Computed values

We ran PBEsol+U on MnBeSe2 in P-4m2 (spins parallel) and found that its V/N is 21.2 A^3/atom.